{"formula": "boron nitride (BN)", "sg": "No. 216", "case": "F substituting for N (FN), 1/16 substitution", "xc": "TASK", "reflectance (589 nm) [%]": 31.23, "index of refraction at 589 nm": 0.957, "optical extinction coefficient at a wavelength of 589 nm": 1.318, "index of refraction at 193 nm": 2.054, "optical extinction coefficient at a wavelength of 193 nm": 0.059}